First-principles data

DFT-PBEsol gives HfTiNiSi2 (I-4m2) a frequency of the lowest Γ-point optical mode (negative values denote imaginary frequencies) of 67.85 1/cm.

PET-OMat-S (machine-learned potential) gives indium replacing germanium in inverse Heusler CoMn2Ge (1 in 8) a substitutional energy of 1.7 eV.

DFT-PBEsol gives the (11-20) surface of AuSn2Bi (R3m) (4.3 Å film) a surface energy γ of 0.5 J/m².

PBEsol0 gives nitrogen replacing oxygen (next to 2 Ti) in trigonal PbTi2Ba3O9 (P-3m1) (1 in 18) a total magnetic moment per cell of 1 μ_B and a highest spin moment of any atom of 0.620 μ_B.

HISS predicts that a (110)-oriented surface of tetragonal Ni4CoFe5 (P4/m) (7.9 Å film) has a theoretical bandgap energy of 0.0 eV.

DFT-PBEsol predicts that a thin film exposing the (110) face of Al3Rh2Ti (about 8 Å thick (on the ordered crystal's own axes), with Co for the outermost Al) has a work function φ of 4.5 eV.

r²SCAN+SOC gives a neutral vacant aluminum site (next to 6 Al and 6 Ti) in rhombohedral Al2WTi4C3 (R3m) (40-atom cell) an average DOS within approximately ±0.4 eV of the Fermi level of 0.427 states/eV per atom.

r²SCAN+rVV10 gives a neutral vacant hafnium site (next to 3 S) in trigonal Hf3S3Se2Te (P3m1) (36-atom cell, from the pure elements) (remark: doubtful: it includes the strain energy of another functional's geometry) a formation enthalpy of 5.0 eV.

vdW-DF3-opt1 gives a (100)-oriented surface of orthorhombic MgCa2Se3 (Immm) (6.1 Å film) an electron affinity of 3.9 eV.

MACE-MPA-0 (machine-learned potential) predicts that triclinic Au4SiGeO6 (P1) (remark: doubtful: it relaxed to a cell whose proportions differ from the given one's by over 8%) has a bulk modulus K of 61 GPa.

r²SCAN+D3(BJ) gives a free-standing 2D crystal of trigonal InGeTe3 (P-31m) (2 layers) an ionization energy of 5.5 eV.

MACE-MPA-0 (machine-learned potential) predicts that tetragonal Ni2PtFe (I-4m2) has a ΔEf of -0.2 eV atom⁻¹.